Simulation summary

Task: estimate the r2SCAN meta-GGA result for Pd at the Σ3 (110) twist grain boundary in bcc Mo (one solute atom per 0.84 nm²) (remark: not checked against measurements).
Answer: FS segregation energy with the solute in its most stable site on either fracture surface, substitutional site in bulk Mo as zero (negative = bound) -1.32 eV

Task: estimate the r2SCAN meta-GGA result for aluminum at the coincidence-lattice interface between the (001) faces of Mo and TiN (1 solute per 0.79 nm², 8:9 surface unit cell match, twist angle 45°, TiN strain -0.7% and -0.7%) (remark: not checked against measurements; an idealized interface, with no sites tried inside the TiN).
Answer: E$_{seg}$^FS, solute from a bulk substitutional site in Mo to the Mo fracture surface (negative = binding) -1.15 eV